Simulation summary

amorphous SiO2 surface bearing 4.1 OH groups per nm², reaction O-H* + Hf(NO3)4 → O-Hf(NO3)3* + HNO3 at a full inhibitor layer of (dimethylamino)trimethylsilane (bound by SiMe3(NMe2) + H* → SiC3H9* + C2H7N; 2.8 per nm²), 1.45 nm² surface unit cell, gas-phase pressure of 10 Pa by transition-state theory on r²SCAN+rVV10 (remark: not checked against measurements; one patch of a glass that a learned potential made; the slab has a lower form; with estimated vibrations) -> log10 of the site-normalised net rate (s⁻¹) at 150 °C, parallel reactions not considered -20.2, log10 of the site-normalised net rate (s⁻¹) at 250 °C, parallel reactions not considered -16.8, log10 of the site-normalised net rate (s⁻¹) at 350 °C, parallel reactions not considered -14.5
amorphous Si3N4 with 4.3 NH2 and 4.3 NH per nm², reaction [C2H3O2]* + Hf(MeCp)2Me(OMe) → Me* + [C2H3O2]Hf(MeCp)2(OMe) (Hf(MeCp)2Me(OMe) = methoxo(methyl)bis(methylcyclopentadienyl)hafnium) at a full inhibitor layer of acetic acid (bound by AcOH + NH2* → C2H3O2* + NH3; 4.3 per nm²), 1.16 nm² cell, gas at 10 Pa by transition-state theory on ωB97M-V//r²SCAN+rVV10 (remark: not checked against measurements; an unconfirmed saddle; its edge-sharing tetrahedra may be unusually reactive; one patch of a glass that a learned potential made; the separated products may be too high; the slab has a lower form; with estimated vibrations) -> log10 of the site-normalised net rate (s⁻¹) at 150 °C, parallel reactions not considered -26.8, log10 of the site-normalised net rate (s⁻¹) at 250 °C, parallel reactions not considered -22.6, log10 of the site-normalised net rate (s⁻¹) at 350 °C, parallel reactions not considered -19.8